Within PBEsol on HSE06 geometries, a C-site vacancy (V(C)) in 4H-SiC (P63mc, No. 186) (4H polytype, charge -1, spin 1/2, on the quasi-cubic site of C, about Cs symmetry, nucleus: C with 4 Si at 1.87 to 1.93 Å, 1.93 Å from the atom with the most spin, mean of 2 alike) is found to have an isotropic HFCC for ¹³C of 35.7 MHz, a b(¹³C) (where A∥ = a + 2b) of 4.71 MHz and a local spin population from Voronoi analysis of 0.056 electrons.